DFT results

* Bi2PdO4 [P4/ncc, #130], (001) slab: DFT (r2SCAN) ionization potential 4.58 eV
* SnO(SO4) [P4122, #91], (100) slab: DFT (r2SCAN) ionization potential 8.39 eV